TiSnO4 (P-421m) was studied in HSE06, where its calculated least direct gap equals 3.49 eV. ZrTiCo$_{2}$ (Fm$\bar{3}$m, #225) was studied in r2SCAN, where its energy of formation equals -0.32 eV per atom. Cu$_{2}$HgBr$_{4}$ (I$\bar{4}$2m, #121) was studied in HSE06, where its calculated band gap equals 1.51 eV. Si2Se (Pmmn) was studied in rev-vdW-DF2, where its net moment equals 0.00 μB per atom. The (112) surface of LiYAsH (P4/nmm) was studied in r²SCAN+rVV10, where its surface energy equals 1.09 J/m². Sr3CuRhO6 (C2/c) was studied in r2SCAN, where its net moment equals 0.00 μB per atom. HfV2O6 (P42/mnm) was studied in derived from the RPA on the spins' coupling (on r²SCAN+U's orbitals), where its lead of the best antiparallel order over parallel spins by the RPA equals -6 meV per magnetic atom. Within derived from VASP (r²SCAN) and from the RPA on formation and cohesion (on r²SCAN's orbitals), stannite copper cadmium tin sulfide is found to have an excess of the RPA's formation energy over the functional's of -0.008 eV per atom. β-DyAl$_{3}$ was studied in r2SCAN (remark: 4f levels left out), where its calculated band gap equals 0.00 eV. Within the RPA on formation and cohesion (on r²SCAN's orbitals), Ti$_{6}$PdHg (Pm$\bar{3}$, #200) is found to have a cohesive energy by the RPA of 4.15 eV per atom. Within r2SCAN, a (11$\bar{1}$) slab of In$_{3}$AlN$_{4}$ (Cm, #8) is found to have a surface energy of 1.51 J/m². Within r2SCAN, MnFe2Ga3 (Cmmm) is found to have a largest atomic moment of 3.28 μB, a magnetisation of 0.00 T, a size of the spin polarisation at Fermi level of 0.00 % and a lead of parallel spins over the best other order of -103 meV per magnetic atom. Within the RPA on formation and cohesion (on r²SCAN's orbitals), L12 CoNi$_{3}$ (remark: from ferromagnetic hcp Co) is found to have a formation energy by the RPA of -0.025 eV per atom. Within r2SCAN, a (10$\bar{1}$) slab of Lu$_{6}$Ge$_{4}$O$_{17}$ (P2/c, #13) is found to have a surface energy of 1.30 J/m². ReMnIr$_{6}$ (P4/mmm, #123) was studied in r2SCAN, where its net moment equals 0.00 μB per atom. LiBaN (P4$_{2}$/mmc, #131) was studied in HSE06, where its calculated band gap equals 0.30 eV. TiVGaN (P-3m1) was studied in r2SCAN, where its bulk modulus equals 182 GPa. Ba$_{3}$Cr$_{2}$MoO$_{9}$ (P6$_{3}$/mmc, #194) was studied in r2SCAN, where its net moment equals 0.00 μB per atom. Within HSE06, mullite-type BiMn$_{2}$O$_{5}$ is found to have a largest atomic moment of 3.28 μB, a magnetisation of 0.00 T and a lead of parallel spins over the best other order of -11 meV per magnetic atom. Within diffusion Monte Carlo on cohesion (with LDA's fixed nodes, against r²SCAN), Ba2CaTeO6 (Fm-3m) is found to have a correction by diffusion Monte Carlo to the cohesive energy of -0.19 eV per atom. MnZnGe (Cmcm, #63) was studied in r2SCAN, where its density equals 6.91 g/cm³, its energy above competing phases equals 146 meV/atom, its cohesive energy equals 2.83 eV/atom and its states at Fermi level equals 0.32 per eV per atom. Cu$_{3}$Hf$_{3}$S$_{8}$ (R$\bar{3}$m, #166) was studied in r²SCAN+rVV10, where its largest atomic moment equals 0.24 μB, its magnetisation equals 0.00 T, its size of the spin polarisation at Fermi level equals 0.00 % and its lead of parallel spins over the best other order equals -5 meV per magnetic atom. Within r²SCAN+rVV10, a (001) slab of CsHS$_{2}$O$_{7}$ (P$\bar{1}$, #2) is found to have an ionization potential of 8.59 eV. kesterite-type Cu$_{2}$ZnSiTe$_{4}$ was studied in HSE06+D3, where its net moment equals 0.00 μB per atom.